| compound | symmetry | case | theory | remark | static dielectric constant | expt. |
|---|---|---|---|---|---|---|
| Cs3RbCu2P2 | Pm | -3.6% biaxial strain in the (100) plane, other dimensions held | r²SCAN | doubtful | 11.3 | - |
| YMg2SbO6 | R3 | - | r2SCAN+D3(BJ) | - | 11.3 | - |
| tetragonal ZrSnTe4 | I-4 | using the TiSnTe4 cell parameters | r²SCAN | doubtful | 15.4 | - |
| monoclinic TaNO | C2/m | uniaxial strain ε = -1.5% along [001] | r²SCAN | - | 35.3 | - |
| rhombohedral RbNa2BiBr6 | R3 | - | r²SCAN | - | 7.6 | - |
| tetragonal BeCd3S4 | I-42m | - | PBEsol | - | 9.6 | - |
| trigonal NaLi2AcP2 | P-3m1 | -3% isotropic strain within the (0001) plane | r²SCAN | - | 21.6 | - |
| monoclinic Cs2OsO2F4 | C2/m | uniaxial strain ε = -2.4% along [001] | r²SCAN | - | 7.2 | - |
| tetragonal ZnAlBSe4 | I-4 | using the ZnAlBS4 cell parameters | PBEsol | - | 9.5 | - |
| orthorhombic BeZnS2 | Pmn21 | - | PBEsol | - | 8.3 | - |
| rhombohedral CsICl2 (cesium dichloroiodide) | R-3m | - | r²SCAN | - | 7.7 | - |
| CaC2-type barium peroxide | - | under +2.4% shear between [001] and [110] | PBEsol | - | 16.1 | unstrained BaO2 (C11, I4/mmm): static permittivity 10.7 (at 2 MHz) |